{"formula": "La2Os2Cl", "sg": "P63/mmc", "xc": "r2SCAN+rVV10", "ε_1 at 633 nm": 7.1, "imaginary dielectric function ε_2(633 nm)": 10}
{"formula": "K₃In₂P₃", "sg": "Cmcm", "xc": "r2SCAN+rVV10", "energy above the convex hull [meV atom⁻¹]": 24, "cohesive energy E_c [eV/atom]": 2.84, "density [g/cm^3]": 3.12}
{"formula": "KAgGeF₆", "sg": "P312", "xc": "DFT-r2SCAN", "effective mass of conduction electrons within the a–b plane [m₀]": 0.61, "effective mass of electrons along the crystallographic c axis [m₀]": 0.76}
{"formula": "CuSeO₃ (copper(II) selenite)", "sg": "P2₁/c", "xc": "DFT-r2SCAN", "electron effective mass along the b axis [m₀]": 3.3, "electron mass 7° off the c-axis [m₀]": 9.1, "effective mass of electrons at an angle of 7° to the normal of the (100) plane [m₀]": 29}
{"formula": "Sr₃Al₂HfO₉", "sg": "P3̄m1", "xc": "DFT-r2SCAN", "stiffness coefficient c11 [GPa]": 283, "stiffness coefficient c12 [GPa]": 103, "stiffness coefficient c13 [GPa]": 106, "stiffness coefficient c33 [GPa]": 278, "stiffness coefficient c44 [GPa]": 79.2, "stiffness coefficient c14 [GPa]": -6.2}
{"formula": "Sr5Ti2N6", "sg": "P-1", "xc": "r2SCAN shifted to the HSE06 gap", "zero-frequency electronic refractive index": 2.38, "high-frequency relative permittivity": 5.67, "real part of the complex refractive index at 589 nm": 2.54, "double refraction at long wavelengths": 0.070, "birefringence at 589 nm": 0.085, "direct-transition absorption onset at α = 1 × 10⁴ cm⁻¹ [eV]": 2.95}
{"formula": "Nd₂PdGa₁₂", "sg": "P4/nbm", "xc": "DFT-r2SCAN", "K_0 [GPa]": 80}
{"formula": "SrPd₂Zn₃", "sg": "Cmcm", "xc": "DFT-r2SCAN", "V/N [Å³ per atom]": 19.0}
{"formula": "NaCuZrTe₂S", "sg": "C2/m", "xc": "DFT-r2SCAN", "ε_2^inter(0.5 eV)": 2.8, "ε_2^inter(0.75 eV)": 2.6, "ε_2^inter(1 eV)": 3.7, "ε_2^inter(1.25 eV)": 3.7, "ε_2^inter(1.5 eV)": 7.6, "ε_2^inter(2 eV)": 11}
{"formula": "CaLaPd2P2", "sg": "P-3m1", "xc": "DFT-r2SCAN", "R(450 nm) [%]": 38, "R(550 nm) [%]": 35, "R(633 nm) [%]": 39, "R(650 nm) [%]": 40}
{"formula": "Sc₆CuC₄", "sg": "Cmcm", "xc": "DFT-r2SCAN", "R(450 nm) [%]": 41, "R(550 nm) [%]": 45, "R(633 nm) [%]": 44, "R(650 nm) [%]": 44}
{"formula": "Fe₆Ge₂C", "sg": "P4/mmm", "xc": "DFT-HSE06", "calculated E_g [eV]": 0.00}